DFT results

We ran PBE+U on Li5NiOF5 in P4/mmm, No. 123 and found that its lattice constant a is 2.895 Å and its lattice constant c is 12.35 Å.